{"compound": "ZrPbO₃", "space_group": "Pba2, orthorhombic", "method": "r²SCAN", "strongest Raman line [cm-1]": 182, "strongest Raman line percent of area": 16, "strongest Raman line efficiency [×10⁻⁹ per cm per sr]": 220, "total Raman efficiency [×10⁻⁹ per cm per sr]": 1400, "mean electronic permittivity": 5.45, "measured": "ZrPbO3 (Pbam): electronic permittivity 4.8"}
{"compound": "stannite CdCu₂GeSe₄", "space_group": "I4̄2m, tetragonal", "system": "holes", "method": "r2SCAN with spin–orbit coupling", "remark": "The undoped crystal's own electrons and holes change the coefficient by 10 μV/K or more up to 10¹⁹ per cm³ at 300 K, up to 10¹⁹ at 600 K and up to 10²⁰ at 900 K, and the second set's often at heavier doping and lower temperature too. Those values, of which some even have their sign reversed, hang on the gap, and on giving electrons and holes the same relaxation time. r2SCAN usually makes a gap too narrow. HSE06 gives these bands a gap of 0.82 eV", "Seebeck coefficient at 300 K (doping 1e+18 per cm³) [μV/K]": 104, "Seebeck coefficient at 300 K (doping 1e+19 per cm³) [μV/K]": 320, "Seebeck coefficient at 300 K (doping 1e+20 per cm³) [μV/K]": 166, "Seebeck coefficient at 300 K (doping 1e+21 per cm³) [μV/K]": 64}
{"compound": "MnNiO₂F₂", "space_group": "P2/c, monoclinic", "method": "r2SCAN+U", "rms displacement at 298 K (Ni, a) [Å]": 0.066, "rms displacement at 298 K (Ni, b) [Å]": 0.065, "rms displacement at 298 K (Ni, c) [Å]": 0.064, "rms displacement at 298 K (Mn, a) [Å]": 0.060, "rms displacement at 298 K (Mn, b) [Å]": 0.058, "rms displacement at 298 K (Mn, c) [Å]": 0.053}
{"compound": "PdRb₂Se₂", "space_group": "Immm, orthorhombic", "method": "r2SCAN+rVV10", "computed least direct gap [eV]": 1.62}